First-principles data

An interstitial F atom in tetragonal Al₃Ru₂ [I4/mmm, No. 139] (P_F₂ = 1 bar, solid solution only, compounds not considered) was studied in PBEsol on rescaled r2SCAN geometries (remark: not checked against measurements), where its log10 of the solubility in F atoms per host atom (400 °C) equals -2.4 and its log10 of the solubility in F atoms per host atom (800 °C) equals -2.8. Within PBEsol on rescaled r2SCAN geometries, interstitial F in Ta2N [P-31m] (under 1 bar of F2, if no compound forms) (remark: not checked against measurements) is found to have a log10 of the solubility in F atoms per host atom (100 °C) of -4.5, a log10 of the solubility in F atoms per host atom (400 °C) of -4.7 and a log10 of the solubility in F atoms per host atom (800 °C) of -4.7. An interstitial F atom in cubic tungsten [Im3̄m, No. 229] (HF/H₂ atmosphere at 1 bar per gas, in the absence of compound formation) was studied in r2SCAN (remark: not checked against measurements), where its log10 of the solubility in F atoms per host atom (100 °C) equals -80.8, its log10 of the solubility in F atoms per host atom (400 °C) equals -46.7 and its log10 of the solubility in F atoms per host atom (800 °C) equals -30.9. Within r2SCAN+rVV10 on rescaled r2SCAN geometries, an interstitial F atom in tetragonal copper dialuminide [I4/mcm, No. 140] (HF/H₂ atmosphere at 1 bar per gas, in the absence of compound formation) (remark: not checked against measurements) is found to have a log10 of the solubility in F atoms per host atom (800 °C) of -2.7.